First-principles data

tetragonal Tl2SeBr6 (I4/m, no. 87), (101) face, 11.8 Å film; PET-OMat-S (machine-learned potential); γ_surf 0.02 J m⁻²